{"compound": "CrPuO₃", "space_group": "Pnma", "method": "r2SCAN+U", "volume [Å³ per atom]": 11}
{"compound": "Sc₂Ni₂Ag", "space_group": "P4/mbm", "method": "r²SCAN", "states at the Fermi level [per eV per atom]": 0.74}